ordered Cd0.8Mg0.2S (I-4m2) / PET-OMAD-S (machine-learned potential) / volume 24.3 Å³ per atom